DFT results

Within r2SCAN+rVV10, an InN(10-10)/PdS2(001) stack is found to have an ideal work of separation (W_sep) of 0.662 J/m2, a shortest film–substrate distance of 1.67 angstrom and an interfacial dipole shift of -0.419 eV.
P4/nmm PbBrF(001) on F-43m GaAs(100), fit 2 was studied in r2SCAN+rVV10, where its ideal work of separation (W_sep) equals 0.383 J/m2, its shortest film–substrate distance equals 3.11 angstrom and its interfacial dipole shift equals -0.149 eV.
P63cm YInO3(11-20) on Fdd2 Sr3P4(110) was studied in r2SCAN+rVV10, where its ideal work of separation (W_sep) equals 0.972 J/m2, its shortest film–substrate distance equals 1.70 angstrom and its interfacial dipole shift equals 0.974 eV.
an Y3Ge5(011)/GaAs(100) stack was studied in r2SCAN+rVV10 (remark: this method failed a lab check: work of separation), where its ideal work of separation (W_sep) equals 1.45 J/m2.
Within r2SCAN+rVV10, P63/mmc MnAs(10-10) on Pm-3m HoRh(110) is found to have an ideal work of separation (W_sep) of 2.34 J/m2, a shortest film–substrate distance of 2.51 angstrom and a Φ(MnAs) − Φ(HoRh) of 1.15 eV.
Pm-3m Ca3SnO(110) on R-3m KLuS2(10-14) was studied in r2SCAN+rVV10, where its ideal work of separation (W_sep) equals 0.548 J/m2, its shortest film–substrate distance equals 2.71 angstrom and its interfacial dipole shift equals 0.0639 eV.
Within r2SCAN+rVV10, a La2O2S(0001)/YCuS2(001) stack, lattice match 3 is found to have an ideal work of separation (W_sep) of 0.558 J/m2, a shortest film–substrate distance of 1.98 angstrom and an interfacial dipole shift of -0.490 eV.
a ScNbO4(110)/cubic BN(110) stack was studied in r2SCAN+rVV10, where its ideal work of separation (W_sep) equals 1.78 J/m2, its shortest film–substrate distance equals 1.48 angstrom and its interfacial dipole shift equals -1.73 eV.